When an O atom (neighbours Zn at 1.99 Å (which has 4 O), Zn at 2.00 Å (4 O), Zn at 2.06 Å (4 O), In at 2.20 Å (4 O); 2.74 Å from the defect) at an O vacancy (charge +2; the missing O was bonded to 1 In and 3 Zn; nearest metals Zn at 2.3 Å, Zn at 2.3 Å, Zn at 2.5 Å, In at 2.5 Å and Zn at 3.1 Å) in amorphous In-Zn oxide (In:Zn = 1:3) (1 eV broadening, energy scale calibrated to ZnO's measured peak) is calculated with r2SCAN with half a core hole (remark: not checked against measurements; a learned potential made the glass; includes a lasting rearrangement of the glass), the O K-edge absorption intensity at the top of peak 1 of 3 (as a cross section) is 1.09 Mb, the O K-edge absorption cross section at the 2nd of 3 peaks is 0.88 Mb and the O K-edge absorption cross section at the 3rd of 3 peaks is 0.71 Mb.
We ran harmonic transition-state theory on rev-vdW-DF2 on the NbCl5* → NbCl4* + Cl* step on Si-terminated NbSi2(10-12) at a N(CH3)2 precoverage of 3.3 nm⁻² (1.53 nm² cell) (remark: this method missed its lab check on clean surfaces' barriers; the saddle has no imaginary mode on a rigid slab; the surface itself rearranges; the layer rearranges into a higher form than its reference, and a lower one may exist; the search may have missed a lower arrangement of the layer; may be too fast, as any rise to the separated fragments isn't counted) and found that its log10 of the reactive uptake coefficient at 300 °C, excluding site blocking by the layer is 0.0.
When the reaction ZrCl4 → ZrCl3* + Cl* (dissociative adsorption) on bare Ge(100) showing the p(2×2) buckled-dimer structure (1.28 nm² cell) is calculated with HSE06-D3(BJ)//r2SCAN+rVV10 (remark: r2SCAN+rVV10 missed its lab check on barriers), the activation energy from the adsorbed state is 0.16 eV, the TS energy vs. separated reactants is -1.26 eV and the reverse barrier height E_b,rev is 0.02 eV.
We ran HSE06 on r2SCAN geometries on an O atom (bonded to 1 In, 1 Ga and 1 Zn; 3.72 Å from the defect) at interstitial H (charge -1; as H on metal; nearest metals Ga at 1.7 Å, In at 2.1 Å, Zn at 3.5 Å, Ga at 3.6 Å and Ga at 3.8 Å) in amorphous In-Ga-Zn oxide (In:Ga:Zn = 1:2:1) (remark: such values missed their lab check; a learned potential made the glass; usually not the lowest form at this charge; includes a lasting rearrangement of the glass) and found that its ¹⁷O QCC (C_Q) is 3.86 MHz.
We ran HISS on a Si vacancy with extra H near the interface of a-SiO2 deposited on a-InGaZnO4 (1.8 Å into the amorphous SiO2 from interface 1) (remark: one site in one model; the passivant doesn't stay bonded at the defect; the defect moves or rebonds away from this site; includes a wider rearrangement of the stack; an unsure charge correction; the same calculation in HSE06 missed its lab check) and found that its -1/-3 CTL referenced to the VBM of amorphous InGaZnO4 is 2.58 eV.
We ran HSE06 on an O-vacancy defect close to the Al2O3 (amorphous)/ZnO(11-20) heterointerface (4.2 Å into the amorphous Al2O3 from interface 1, at a site bonded to 3 Al) (remark: one site in one model; one charge is only metastable; this method missed its lab check) and found that its ε(+1/0) − E_VBM, ZnO is 3.52 eV, its E_C − E_t (+1/0, ZnO) is -0.99 eV, its +1/0 CTL referenced to the VBM of amorphous Al2O3 is 3.52 eV and its depth of the (+1/0) defect level below the conduction band edge of amorphous Al2O3 is 1.92 eV.
We ran ωB97X-D3(BJ) on an intermediate minimum on the potential energy surface for the gas-phase ligand exchange BBr3 + TiCl4 → BBr2Cl + TiBrCl3 (singlet, with both the old and the new bonds) and found that its S − S(separated reactants) at 298 K and 1 bar is -169.7 J/(mol K), its Br–Ti bond length (additional bond between the reactants) is 2.71 Å, its MBO of the extra Br–Ti bond between the two reactants is 0.50 and its net charge of the first reactant fragment from Hirshfeld population analysis is 0.01 e.
We ran r2SCAN on mercury on the zinc sublattice at a threading edge dislocation with b = 1/3⟨11-20⟩ in OZn in P6_3mc (Burgers vector 1/3⟨11-20⟩, line along [0001], glide plane (1-100), core structure: 8 ring, one defect per 10.4 Å of line) (remark: this method missed its lab check in Si) and found that its defect–dislocation binding energy for q = 0, positive for attraction is 0.93 eV.
When an O atom (bonded to 4 Zn at 1.91 to 1.98 Å) in amorphous In-Zn oxide (In:Zn = 1:5) (defect-free, quenched sample 3) is calculated with r2SCAN with semicore states (remark: such values missed their lab check; a learned potential made the glass), the ¹⁷O QCC (C_Q) is 1.62 MHz.
We ran r2SCAN on HSE06 geometries on a vacancy–Sc defect pair (V_{Mg}–Sc_{Mg}) in periclase (MgO) (charge +1, spin 1, about C2v symmetry) (remark: HSE06, which gave the structure, may spread the hole too far) and found that its integrated spin density summed over all Mg sites is -0.04 electrons, its integrated spin density summed over all O sites is 2.04 electrons and its integrated spin density summed over all Sc sites is 0.00 electrons.
When a tetragonal PbTiO3(001) thin film (space group P4mm) with rhodium (001) top and bottom electrodes shorted together (16 cation planes thick, ending in TiO2 below and PbO above, fcc Rh strained to fit the film, abrupt single-domain model, polarized toward the top interface) is calculated with PBEsol with a finer k-mesh on r2SCAN+rVV10 geometries (remark: the same calculation in HSE06 missed its lab check), the electron Schottky barrier height with polarization pointing away from the interface is 0.72 eV, the electron SBH at the interface on the head side of the polarization vector is 0.73 eV, the E_F − E_V at the interface that the polarisation points away from is 0.97 eV and the φ_Bp at the interface where P points from the film into the electrode is 0.96 eV.
We ran r2SCAN+rVV10 on the band of the O-H stretch of OH bonded to Hf (one mode per cell) at the reacting site before the step O-H* + MoOCl4 → O-MoOCl3* + HCl on HfO2(-111) (monoclinic, hydroxylated, terminal OH 2.3/nm², bridging OH 2.3/nm²) (1.3 nm² cell) (remark: other bonds also changed, which the equation doesn't show) and found that its ⟨d⟩ of the stretching bonds is 0.961 Å and its Cartesian harmonic force constant k coupling the two atoms along their bond is 49.7 eV/Å².